First-principles data

Compound; Space group; Functional; Harmonic CV per unit volume at 298 K from r2SCAN with a Hubbard U correction [MJ/(m³·K)]
rhombohedral NiCoO2; R-3m; derived from harmonic phonons (r2SCAN+U, with PBEsol+U's Born charges); 3.61